DFT results

crystal & case & functional & remark & d(Co–C) of the reacting pair at the TS [angstrom] & d(Co–Cu) of the reacting pair at the TS [angstrom] & d(C–Cu) of the reacting pair at the TS [angstrom] \\
\hline
bare Cu(111) surface & reaction CoCp(CO)2 → Co(C5H5)(CO)* + CO* (CoCp(CO)2 = dicarbonyl(cyclopentadienyl)cobalt) at a full inhibitor layer of acetylacetone (enol) (bound by Hacac → C5H7O2* + ½ H2; 2.7 per nm²), 1.48 nm² of surface per supercell & r2SCAN+rVV10 & the inhibitors move aside, over an unknown barrier & 2.29 & 2.57 & 1.99 \\